In4AsP2Sb in I-42m by PBEsol -> highest Gamma-point phonon wavenumber of the calculated cell 298.3 cm⁻¹, enthalpy of mixing ΔH_mix from the I-42m end members In4P3Sb and In4As3Sb 7.513 meV atom⁻¹